First-principles data

crystal	case	theory	remark	Fermi contact term of the ¹¹⁹Sn hyperfine interaction [MHz]	axial component b of the tin-119 hyperfine tensor (A∥ = A_iso + 2b) [MHz]
cassiterite (tin dioxide)	tin-site vacancy (VSn), charge -3, spin 1/2, about C1 symmetry, nucleus: Sn with 6 O at 1.96 to 2.11 Å, 3.84 Å from the atom with the most spin	HSE06	the isotropic part lacks core polarization	12.1	-0.50